* hydroxylated wurtzite ZnO(0001) (5.6 bridging OH/nm²), MoO2Cl2 adsorbed on a full inhibitor layer of aniline (bound by aniline + OH* → C6H6N* + H2O; 4.9 per nm²), A = 1.44 nm² per cell: optB88-vdW//r2SCAN+rVV10 (remark: not checked against measurements; the polar slab has an unscreened field) molecular E_ads, negative for exothermic adsorption -0.45 eV
* pristine Cu(110), MoO2Cl2 adsorbed on a full inhibitor layer of (dimethylamino)trimethylsilane (bound by SiMe3(NMe2) → SiC5H14N* + ½ H2; 1.9 per nm²), A = 1.08 nm² per cell: rev-vdW-DF2//r2SCAN+rVV10 (remark: not checked against measurements) molecular E_ads, negative for exothermic adsorption -1.33 eV
* bare β-Mo2N(001), MoCl5 adsorbed, 1.44 nm² cell: r2SCAN+rVV10 (remark: not checked against measurements; r2SCAN+rVV10's magnetism here may be an artefact; the slab has a lower form) molecular E_ads, negative for exothermic adsorption -7.24 eV
* pristine Co(0001), dimethylbis(methylcyclopentadienyl)hafnium adsorbed, A = 1.47 nm² per cell: rev-vdW-DF2//r2SCAN+rVV10 (remark: this method missed its lab check on desorption) molecular E_ads, negative for exothermic adsorption -1.18 eV
* pristine TiN(100), bis(ethylcyclopentadienyl)ruthenium adsorbed on a full inhibitor layer of pentanenitrile (bound by BuCN → C5H8N* + ½ H2; 2.8 per nm²), A = 1.78 nm² per cell: optB88-vdW//r2SCAN+rVV10 (remark: not checked against measurements) molecular E_ads, negative for exothermic adsorption -1.09 eV
* amorphous WO3 with 4.1 OH per nm² (a model of tungsten's native oxide), carrying the product of O-H* + Ru(tmm)(CO)3 → O-Ru(CO)3(tmm·H)*, H2 adsorbed, 1.46 nm² cell: rev-vdW-DF2//r2SCAN+rVV10 (remark: not checked against measurements; one patch of a glass that a learned potential made) molecular E_ads, negative for exothermic adsorption -0.08 eV
* amorphous HfO2 with 6.7 OH per nm², HfCl4 adsorbed on a full inhibitor layer of methanethiol (bound by MeSH + OH* → CH3S* + H2O; 3.3 per nm²), 1.19 nm² cell: HSE06-D3(BJ)//r2SCAN+rVV10 (remark: not checked against measurements; includes a rearrangement of the surface; one patch of a glass that a learned potential made) molecular E_ads, negative for exothermic adsorption -1.78 eV
* bare W(110), tetrakis(dimethylamido)hafnium adsorbed on a full inhibitor layer of benzenethiol (bound by PhSH → C6H5S* + ½ H2; 2.0 per nm²), 1.48 nm² cell: optB88-vdW//r2SCAN+rVV10 (remark: not checked against measurements) molecular E_ads, negative for exothermic adsorption -0.99 eV
* bare Mo(110), AlCl3 adsorbed on a full inhibitor layer of aniline (bound by aniline → C6H6N* + ½ H2; 2.6 per nm²), less one molecule per cell,, 1.54 nm² cell: optB88-vdW//r2SCAN+rVV10 (remark: not checked against measurements) molecular E_ads, negative for exothermic adsorption -3.07 eV
* amorphous SiO2 with 4.1 OH per nm², bis(N,N'-diisopropylacetamidinato)cobalt adsorbed, 1.45 nm² cell: rev-vdW-DF2//r2SCAN+rVV10 (remark: not checked against measurements; one patch of a glass that a learned potential made; the slab has a lower form) molecular E_ads, negative for exothermic adsorption -1.35 eV
* amorphous InGaZnO4 with 6.9×10¹⁴ OH/cm², bis(cyclopentadienyl)ruthenium adsorbed, A = 1.16 nm² per cell: r2SCAN+rVV10 (remark: not checked against measurements; one patch of a glass that a learned potential made; the slab has a lower form) molecular E_ads, negative for exothermic adsorption -1.02 eV
* amorphous MoO3 with 4.1 OH per nm² (a model of molybdenum's native oxide), H2O adsorbed on a full inhibitor layer of acetic acid (bound by AcOH + OH* → C2H3O2* + H2O; 4.1 per nm²), 1.46 nm² cell: ωB97M-V//r2SCAN+rVV10 (remark: r2SCAN+rVV10 missed its lab check on layers' densities and losses; one patch of a glass that a learned potential made) molecular E_ads, negative for exothermic adsorption -0.43 eV
* amorphous Al2O3 with 7.2×10¹⁴ OH/cm², H2 adsorbed on a full inhibitor layer of butyltrihydroxysilane (bound by Si(nBu)(OH)3 + OH* → SiC4H11O3* + H2O; 3.6 per nm²), A = 1.11 nm² per cell: optB88-vdW//r2SCAN+rVV10 (remark: r2SCAN+rVV10 missed its lab check on layers' densities and losses; one patch of a glass that a learned potential made; the slab has a lower form) molecular E_ads, negative for exothermic adsorption -0.04 eV
* bare cubic TaN(100), distorted, HfCl4 adsorbed on a full inhibitor layer of 3-hexyne (bound by hexyne → C6H9* + ½ H2; 3.2 per nm²), 1.54 nm² cell: optB88-vdW//r2SCAN+rVV10 (remark: not checked against measurements; its electronic state is in doubt; the ideal slab's distortion is peculiar to this cell) molecular E_ads, negative for exothermic adsorption -0.60 eV
* bare Ru(0001), bis(ethylcyclopentadienyl)ruthenium adsorbed on a full inhibitor layer of (tert-butyl)(dimethylamino)dimethylsilane (bound by SiMe2(tBu)(NMe2) → SiC8H20N* + ½ H2; 1.9 per nm²), less one molecule per cell,, 1.57 nm² cell: r2SCAN+rVV10 (remark: not checked against measurements; the inhibitors move aside, over an unknown barrier) molecular E_ads, negative for exothermic adsorption -1.77 eV
* a-Si2N2O surface with 1.7 NH2 nm⁻², 3.4 OH nm⁻² and 3.4 NH nm⁻², tetrakis(tert-butoxo)hafnium adsorbed, A = 1.18 nm² per cell: ωB97M-V//r2SCAN+rVV10 (remark: not checked against measurements; a lower, reacted state exists; crowded by its periodic images; one patch of a glass that a learned potential made; the slab has a lower form) molecular E_ads, negative for exothermic adsorption -1.50 eV
* pristine C54-TiSi2(001), tetrakis(dimethylamido)hafnium adsorbed on a full inhibitor layer of ethanol (bound by EtOH → C2H5O* + H*; 5.1 per nm²), A = 1.57 nm² per cell: rev-vdW-DF2//r2SCAN+rVV10 (remark: not checked against measurements; the slab has a lower form) molecular E_ads, negative for exothermic adsorption -0.50 eV
* amorphous Ta2O5 with 4.7×10¹⁴ OH/cm², bis(cyclopentadienyl)dihydridomolybdenum adsorbed, A = 1.27 nm² per cell: HSE06-D3(BJ)//r2SCAN+rVV10 (remark: not checked against measurements; one patch of a glass that a learned potential made; the slab has a lower form) molecular E_ads, negative for exothermic adsorption -1.60 eV
* Cl/NH-terminated β-Si3N4(0001) (6.0 Cl nm⁻², 6.0 NH nm⁻²), RuO4 adsorbed, A = 1.50 nm² per cell: rev-vdW-DF2//r2SCAN+rVV10 (remark: not checked against measurements) molecular E_ads, negative for exothermic adsorption -0.22 eV
* AlN(0001), with NH2 on three in four of the top Al atoms and NH3 on the rest, carrying the product of Ru(dmbd)(CO)3 → Ru(dmbd)(CO)2* + CO, H2 adsorbed, 1.00 nm² cell: ωB97M-V//r2SCAN+rVV10 (remark: not checked against measurements; the polar slab has an unscreened field; the precursor's own reaction is doubtful) molecular E_ads, negative for exothermic adsorption -0.09 eV
* hexagonal La2O3(0001) surface with a hydroxyl density of 10.0 OH/nm², bis(ethylcyclopentadienyl)ruthenium adsorbed on a full inhibitor layer of aniline (bound by aniline + OH* → C6H6N* + H2O; 3.3 per nm²), less one molecule per cell,, A = 1.20 nm² per cell: optB88-vdW//r2SCAN+rVV10 (remark: not checked against measurements; the slab has a lower form; the surface has many forms, and lower ones may exist) molecular E_ads, negative for exothermic adsorption -1.15 eV